DFT results

formula; space group; functional; electrons per atom (filled shells, As 4p); band centre from the Fermi level (filled shells, As 4p) [eV]
Sc4Ru7As6; Im-3m; r2SCAN meta-GGA; 3.6; -4.62